Pt$_{2}$TeSCl$_{4}$ in P1, no. 1 / r²SCAN+rVV10 / density: 6.032 g/cc / average nearest-neighbor distance ⟨d$_{NN}$⟩: 2.305 angstrom / lattice constant a: 3.995 angstrom / b: 6.677 angstrom / mean interatomic distance between tellurium and its 4 nearest neighbouring atoms: 2.619 angstrom / mean interatomic distance between sulfur and its 4 nearest neighbouring atoms: 2.448 angstrom
Ga4Al2N3As2P in R3 / r²SCAN / density: 4.812 g/cc / average nearest-neighbor distance ⟨d$_{NN}$⟩: 2.082 angstrom / lattice constant a: 6.117 angstrom / lattice parameter c: 17.75 angstrom / mean interatomic distance between phosphorus and its 4 nearest neighbouring atoms: 2.287 angstrom / mean interatomic distance between arsenic and its 4 nearest neighbouring atoms: 2.348 angstrom
Ti$_{4}$NbMo$_{3}$Fe$_{4}$ in P2/m, no. 10 / r²SCAN / density: 7.545 g/cc / average nearest-neighbor distance ⟨d$_{NN}$⟩: 2.547 angstrom / lattice constant a: 5.138 angstrom / b: 5.143 angstrom / lattice parameter c: 6.627 angstrom / cell angle beta (conventional cell): 90.06 °
LaSbO4 in I41/a / HSE06 / density: 6.284 g/cc / average nearest-neighbor distance ⟨d$_{NN}$⟩: 1.990 angstrom / lattice constant a: 5.416 angstrom / lattice parameter c: 11.70 angstrom / mean interatomic distance between antimony and its 4 nearest neighbouring atoms: 1.891 angstrom
Sc4TaPN4 in Immm / r²SCAN / density: 5.974 g/cc / average nearest-neighbor distance ⟨d$_{NN}$⟩: 2.240 angstrom / lattice constant a: 3.224 angstrom / b: 4.724 angstrom / lattice parameter c: 16.34 angstrom / mean interatomic distance between nitrogen and its 6 nearest neighbouring atoms: 2.291 angstrom
Cu$_{2}$Ag$_{4}$Au$_{2}$Al in Cm, no. 8 / r²SCAN / density: 11.44 g/cc / average nearest-neighbor distance ⟨d$_{NN}$⟩: 2.714 angstrom / lattice constant a: 11.75 angstrom / b: 3.946 angstrom / lattice parameter c: 8.473 angstrom / cell angle beta (conventional cell): 133.6 °
Nb$_{12}$AlSi$_{5}$C$_{6}$ in P$\bar{6}$2m, no. 189 / r²SCAN / density: 6.696 g/cc / average nearest-neighbor distance ⟨d$_{NN}$⟩: 2.311 angstrom / lattice constant a: 5.545 angstrom / lattice parameter c: 12.62 angstrom / mean interatomic distance between aluminum and its 12 nearest neighbouring atoms: 2.976 angstrom / mean interatomic distance between silicon and its 12 nearest neighbouring atoms: 2.938 angstrom
ordered Mg$_{0.25}$Zn$_{0.5}$Hg$_{0.25}$S$_{0.25}$Te$_{0.75}$ in Pm, no. 6 / PBEsol / density: 5.641 g/cc / average nearest-neighbor distance ⟨d$_{NN}$⟩: 2.521 angstrom / lattice constant a: 7.441 angstrom / b: 4.321 angstrom / lattice parameter c: 7.446 angstrom / cell angle beta (conventional cell): 108.7 °
ZrTi3Nb2Sb2 in I4mm / r²SCAN / density: 7.292 g/cc / average nearest-neighbor distance ⟨d$_{NN}$⟩: 2.900 angstrom / lattice constant a: 4.996 angstrom / lattice parameter c: 12.12 angstrom / mean interatomic distance between titanium and its 10 nearest neighbouring atoms: 2.938 angstrom / mean interatomic distance between zirconium and its 10 nearest neighbouring atoms: 2.960 angstrom
La$_{2}$Ni$_{2}$Pd$_{4}$B in I4/mmm, no. 139 / r²SCAN / density: 9.285 g/cc / average nearest-neighbor distance ⟨d$_{NN}$⟩: 2.318 angstrom / lattice constant a: 5.942 angstrom / lattice parameter c: 8.425 angstrom / average Ni nearest-neighbor distance: 2.031 angstrom
Sc$_{5}$GeSe$_{2}$S$_{3}$ in C2/m, no. 12 / r²SCAN / density: 4.017 g/cc / average nearest-neighbor distance ⟨d$_{NN}$⟩: 2.630 angstrom / lattice constant a: 11.85 angstrom / b: 5.366 angstrom / lattice parameter c: 7.511 angstrom / cell angle beta (conventional cell): 107.2 °
CoNi$_{3}$In$_{12}$ in Amm2, no. 38 / r²SCAN / density: 7.980 g/cc / average nearest-neighbor distance ⟨d$_{NN}$⟩: 2.609 angstrom / lattice constant a: 7.202 angstrom / b: 9.619 angstrom / lattice parameter c: 9.689 angstrom / mean interatomic distance between cobalt and its 9 nearest neighbouring atoms: 2.688 angstrom
Zn$_{2}$TiSnO$_{6}$ in R3, no. 146 / PBEsol / density: 6.102 g/cc / average nearest-neighbor distance ⟨d$_{NN}$⟩: 1.954 angstrom / lattice constant a: 5.182 angstrom / lattice parameter c: 13.81 angstrom / mean interatomic distance between titanium and its 3 nearest neighbouring atoms: 1.906 angstrom / mean interatomic distance between tin and its 3 nearest neighbouring atoms: 2.027 angstrom
Cs$_{2}$SnCl$_{4}$I$_{2}$ in I4/mmm, no. 139 / HSE06 / density: 3.758 g/cc / average nearest-neighbor distance ⟨d$_{NN}$⟩: 2.867 angstrom / lattice constant a: 8.056 angstrom / lattice parameter c: 10.62 angstrom / average Cl nearest-neighbor distance: 2.467 angstrom
ordered CdSi$_{0.5}$Ge$_{0.5}$P$_{0.5}$As$_{1.5}$ in P1, no. 1 / r²SCAN / density: 5.048 g/cc / average nearest-neighbor distance ⟨d$_{NN}$⟩: 2.389 angstrom / lattice constant a: 5.876 angstrom / b: 5.916 angstrom / lattice parameter c: 6.876 angstrom / mean interatomic distance between silicon and its 4 nearest neighbouring atoms: 2.337 angstrom
ZrNbO$_{4}$F in C2/m, no. 12 / HSE06 / density: 3.462 g/cc / average nearest-neighbor distance ⟨d$_{NN}$⟩: 1.897 angstrom / lattice constant a: 9.615 angstrom / b: 7.084 angstrom / lattice parameter c: 8.799 angstrom / cell angle beta (conventional cell): 121.2 °
ordered Sr$_{3.5}$Ca$_{0.5}$NiS$_{6}$ in R32, no. 155 / HSE06 / density: 3.740 g/cc / average nearest-neighbor distance ⟨d$_{NN}$⟩: 2.565 angstrom / lattice constant a: 11.34 angstrom / lattice parameter c: 13.83 angstrom / mean interatomic distance between calcium and its 6 nearest neighbouring atoms: 2.800 angstrom / mean interatomic distance between strontium and its 6 nearest neighbouring atoms: 3.013 angstrom
ordered B$_{3}$Al$_{0.5}$In$_{0.5}$Sb$_{3}$As in Fmm2, no. 42 / r²SCAN / density: 5.650 g/cc / average nearest-neighbor distance ⟨d$_{NN}$⟩: 2.298 angstrom / lattice constant a: 7.571 angstrom / b: 7.622 angstrom / lattice parameter c: 22.15 angstrom / mean interatomic distance between aluminum and its 4 nearest neighbouring atoms: 2.523 angstrom
LiCuIn4AsPS4 in Pmn21 / r²SCAN / density: 4.488 g/cc / average nearest-neighbor distance ⟨d$_{NN}$⟩: 2.442 angstrom / lattice constant a: 4.092 angstrom / b: 8.196 angstrom / lattice parameter c: 16.86 angstrom / mean interatomic distance between arsenic and its 4 nearest neighbouring atoms: 2.588 angstrom
Ca2Co3O5 in Cmmm / r²SCAN / density: 4.763 g/cc / average nearest-neighbor distance ⟨d$_{NN}$⟩: 1.999 angstrom / lattice constant a: 3.809 angstrom / b: 19.17 angstrom / lattice parameter c: 3.217 angstrom / mean interatomic distance between cobalt and its 4 nearest neighbouring atoms: 1.906 angstrom
ordered Pb$_{3}$SnTe$_{1.5}$S$_{0.5}$Se$_{2}$ in Cm, no. 8 / r²SCAN / density: 7.436 g/cc / average nearest-neighbor distance ⟨d$_{NN}$⟩: 2.971 angstrom / lattice constant a: 28.94 angstrom / b: 4.423 angstrom / lattice parameter c: 7.744 angstrom / cell angle beta (conventional cell): 94.93 °
Hf$_{4}$Ta$_{4}$GaSi$_{3}$ in P2, no. 3 / r²SCAN / density: 12.70 g/cc / average nearest-neighbor distance ⟨d$_{NN}$⟩: 2.655 angstrom / lattice constant a: 5.147 angstrom / b: 6.349 angstrom / lattice parameter c: 6.367 angstrom / cell angle beta (conventional cell): 90.11 °
ZnCdAc4O8 in Cmmm / HSE06 / density: 9.158 g/cc / average nearest-neighbor distance ⟨d$_{NN}$⟩: 2.209 angstrom / lattice constant a: 5.791 angstrom / b: 13.14 angstrom / lattice parameter c: 5.783 angstrom / mean interatomic distance between zinc and its 4 nearest neighbouring atoms: 1.960 angstrom
CaMg5Se6 in P31m / HSE06 / density: 3.187 g/cc / average nearest-neighbor distance ⟨d$_{NN}$⟩: 2.584 angstrom / lattice constant a: 7.484 angstrom / lattice parameter c: 6.826 angstrom / mean interatomic distance between magnesium and its 4 nearest neighbouring atoms: 2.580 angstrom / mean interatomic distance between calcium and its 4 nearest neighbouring atoms: 2.836 angstrom
VZn$_{2}$CdGa$_{3}$ in C2/m, no. 12 / r²SCAN / density: 7.184 g/cc / average nearest-neighbor distance ⟨d$_{NN}$⟩: 2.643 angstrom / lattice constant a: 9.414 angstrom / b: 5.268 angstrom / lattice parameter c: 5.661 angstrom / cell angle beta (conventional cell): 124.0 °
Hf$_{4}$IrRh$_{3}$As$_{4}$ in P$\bar{4}$3m, no. 215 / r²SCAN / density: 11.36 g/cc / average nearest-neighbor distance ⟨d$_{NN}$⟩: 2.617 angstrom / lattice constant a: 6.050 angstrom / mean interatomic distance between rhodium and its 8 nearest neighbouring atoms: 2.617 angstrom / mean interatomic distance between iridium and its 8 nearest neighbouring atoms: 2.629 angstrom
CaZnO2 in Pnma / r²SCAN / density: 4.763 g/cc / average nearest-neighbor distance ⟨d$_{NN}$⟩: 2.074 angstrom / lattice constant a: 5.590 angstrom / b: 3.193 angstrom / lattice parameter c: 10.74 angstrom / mean interatomic distance between calcium and its 7 nearest neighbouring atoms: 2.443 angstrom
Mn$_{4}$AlZn$_{3}$ in Im$\bar{3}$m, no. 229 / PBEsol / density: 7.283 g/cc / average nearest-neighbor distance ⟨d$_{NN}$⟩: 2.540 angstrom / lattice constant a: 5.867 angstrom / mean interatomic distance between aluminum and its 8 nearest neighbouring atoms: 2.540 angstrom / mean interatomic distance between zinc and its 8 nearest neighbouring atoms: 2.540 angstrom
Pt2NiTe6 in P-31m / r²SCAN / density: 8.951 g/cc / average nearest-neighbor distance ⟨d$_{NN}$⟩: 2.633 angstrom / lattice constant a: 6.910 angstrom / lattice parameter c: 5.448 angstrom / mean interatomic distance between platinum and its 6 nearest neighbouring atoms: 2.695 angstrom
ordered Nb$_{3}$Al$_{0.5}$Ga$_{0.5}$ in Pm$\bar{3}$, no. 200 / r²SCAN / density: 7.856 g/cc / average nearest-neighbor distance ⟨d$_{NN}$⟩: 2.637 angstrom / lattice constant a: 5.171 angstrom / mean interatomic distance between aluminum and its 12 nearest neighbouring atoms: 2.883 angstrom / mean interatomic distance between gallium and its 12 nearest neighbouring atoms: 2.898 angstrom
Ba$_{3}$In$_{2}$As$_{2}$P$_{2}$ in Cm, no. 8 / r²SCAN / density: 5.077 g/cc / average nearest-neighbor distance ⟨d$_{NN}$⟩: 2.796 angstrom / lattice constant a: 14.94 angstrom / b: 4.432 angstrom / lattice parameter c: 10.20 angstrom / cell angle beta (conventional cell): 124.2 °
NaLi2TeF in P4/mmm / PBEsol / density: 3.644 g/cc / average nearest-neighbor distance ⟨d$_{NN}$⟩: 2.357 angstrom / mean interatomic distance between sodium and its 2 nearest neighbouring atoms: 2.230 angstrom / mean interatomic distance between lithium and its 2 nearest neighbouring atoms: 2.165 angstrom